Simulation summary

| crystal | symmetry | system | theory | mean width of the phonons, as a share of their frequency, at 300 K by the Boltzmann equation in HSE06 [%] | share of the lattice thermal conductivity that is tunnelling between modes at 300 K by the Boltzmann equation in HSE06 [%] |
|---|---|---|---|---|---|
| AgGdTe2 | P-42_1m | temperature: 300 | Boltzmann equation in the hybrid HSE06 | 5.20 | 14.69 |
| Ge2Te3 | P-31m | temperature: 300 | Boltzmann equation in the hybrid HSE06+D3 | 2.32 | 6.71 |
| VLiF3 | R3c | temperature: 300 | Boltzmann equation in the hybrid HSE06 | 4.44 | 19.59 |
| hübnerite (manganese tungstate) | - | temperature: 300 | Boltzmann equation in the hybrid HSE06 | 2.21 | 7.06 |